Simulation summary

When alpha-quartz silica is calculated with DFT (r2SCAN), the crystallographic density D_x is 2.63 g/cc and the cohesive energy per atom is 6.47 eV atom⁻¹. Experimentally, it has a density of 2.65 g/cm³ (β-quartz (low-temperature, trigonal), 298 K) and a cohesive energy of 446 kcal/mol (quartz, 298 K).

We ran r²SCAN+rVV10 on monoclinic F8 Ge1 Sn2 (C2/m) and found that its crystallographic density D_x is 4.47 g/cc, its signed distance to the hull of all other phases (positive above) is 24 meV/atom and its cohesive energy per atom is 4.20 eV atom⁻¹.